Computed values

| crystal | space group | system | method | remark | formation energy E_f [eV] |
|---|---|---|---|---|---|
| InAl4As4Sb | R3m | neutral In interstitial, 40-atom cell, from the pure elements | r2SCAN+D4 | - | 3.5 |
| Ni6Zn2C | P4/mmm | neutral V_Ni (12-fold site), 36-atom cell, from the pure elements | vdW-DF2 | doubtful: it includes the strain energy of another functional's geometry | 0.4 |
| Sc4SbTe3 | Cmmm | neutral Sb vacancy, 32-atom cell, from the pure elements | DFT-LDA | doubtful: it includes the strain energy of another functional's geometry | 3.6 |
| SnGe2Si4 | R3m | neutral V_Si (site 5 of 8), 42-atom cell, from the pure elements | r2SCAN meta-GGA | doubtful: a label or description may not fit the structure that was computed | 1.5 |
| Au5Ag7 | Pmm2 | neutral V_Ag (site 2 of 5), 36-atom cell, Ag-rich | DFT (PBEsol) | - | 1.1 |
| Pb3Cd3S5Se | P1 | neutral S-on-Pb antisite (site 2 of 3), 24-atom cell, from the pure elements | DFT-LDA | doubtful: it includes the strain energy of another functional's geometry | 1.7 |
| RhPtGa4 | P4/mmm | neutral Pt_Rh, 48-atom cell, from the pure elements | MACE-MPA-0 (machine-learned potential) | - | -0.4 |
| Hf4ZrS8Te2 | P3m1 | neutral Te vacancy (next to 3 Zr), 45-atom cell, from the pure elements | HSE06+D3(BJ) | doubtful: it includes the strain energy of another functional's geometry | 2.9 |
| CsK2Br3 | Immm | neutral Cs_K, 30-atom cell, from the pure elements | PET-OMat-S (machine-learned potential) | - | -0.1 |
| ScAlCl6 | R3 | neutral chlorine-on-aluminum antisite, 32-atom cell, μ_i = μ_i(pure element) | rev-vdW-DF2 | - | 8.4 |
| Cd3Zn4O7 | R3m | neutral Zn_Cd (site 1 of 3), 42-atom cell, from the pure elements | r2SCAN meta-GGA | - | -1.1 |
| NaLi2BiBr6 | R3 | neutral Bi_i, 40-atom cell, from the pure elements | LAK | doubtful: it includes the strain energy of another functional's geometry | 2.5 |
| Pb4SnSeTe4 | I4mm | neutral V_Pb (site 4 of 4), 30-atom cell, from the pure elements | r2SCAN meta-GGA | - | 2.0 |
| WMo5N6 | R32 | neutral V_Mo (site 3 of 3), 48-atom cell, from the pure elements | MACE-MPA-0 (machine-learned potential) | - | 0.3 |
| Pb4Sn3S5Se2 | Cm | neutral Pb-on-Sn antisite (site 3 of 3), 42-atom cell, from the pure elements | r2SCAN meta-GGA | - | -0.6 |
| Nb4Ru | P-1 | neutral H_i, 35-atom cell, Ru-rich | r2SCAN meta-GGA | - | -0.1 |
| Zr2TaSe5Te | P1 | neutral Ta_i, 36-atom cell, from the pure elements | HSE06+D3(BJ) | doubtful: it includes the strain energy of another functional's geometry | 0.2 |
| Fr2ScInCl6 | Fm-3m | neutral V_Cl, 30-atom cell, from the pure elements | HSE06 hybrid DFT | doubtful: it includes the strain energy of another functional's geometry | 3.8 |
| Sc3Pd2In4 | P-6 | neutral Pd-on-Sc antisite, 27-atom cell, from the pure elements | DFT (PBEsol) | - | 1.4 |
| YCu3P2 | P-1 | neutral V_Y, 24-atom cell, from the pure elements | r2SCAN meta-GGA | doubtful: this method may have relaxed the cell to another structure than the given one | 4.5 |
| TiV3In2C2 | P3m1 | neutral v_V (site 1 of 3), 32-atom cell, from the pure elements | PET-MAD-S 1.6 (machine-learned potential) | - | 2.9 |
| ordered ZnS0.5Se0.5 | P1 | neutral Se_S (site 2 of 3), 36-atom cell, from the pure elements | r2SCAN meta-GGA | - | 0.3 |
| MgZr3N | Pm-3m | neutral Mg-on-Zr antisite, 35-atom cell, from the pure elements | DFT (PBEsol) | - | 1.1 |
| Hf2Zr2VS10 | C2/m | neutral Hf_Zr, 30-atom cell, from the pure elements | rVV10 | doubtful: the cells may differ in a second way, such as a distortion that only some of them made, so their differences needn't come from the stated change | 0.0 |